Calculated properties

GGA-PBEsol gives Cd2Zn3Se3TeS in Cm a bulk modulus of 57 GPa.